Crystal  Space group  Method  Remark  Formation energy [eV/atom]
NiAl2Se4  #12  BEEF-vdW  not the ground state; doubtful  -0.53